DFT results

With RPBE//r2SCAN+rVV10, we obtain for the etch step (*O)3SiF + HBr(g) → (*O)2SiBrF + *OH (HBr breaking the Si-O back bond) on low-cristobalite SiO2(101) carrying 4.9 single silanol (≡Si–OH) sites per nm² (cell area 1.63 nm²) (remark: r2SCAN+rVV10 missed its lab check on barriers) an E(TS) − E(adsorbed reactants) of 1.48 eV, an energy of the transition state with respect to the infinitely separated reactants of 1.43 eV and an E_a,rev of 0.00 eV.
With r2SCAN, we obtain for an O atom (bonded to 2 Ga and 1 Zn; 3.91 Å from the defect) at interstitial H (charge -1; as a hydroxyl; nearest metals Ga at 2.5 Å, In at 2.7 Å, In at 2.9 Å, In at 2.9 Å and Zn at 3.0 Å) in amorphous InGaZnO4 (a-InGaZnO4) (remark: such values missed their lab check; a learned potential made the glass; it may ionize in a larger cell; metals trap two of the electrons, and in HSE06 such forms are almost never as stable as charge +1; includes a lasting rearrangement of the glass) an electric quadrupole coupling constant C_Q of the O-17 nucleus of 5.66 MHz and an EFG asymmetry parameter η of 0.56.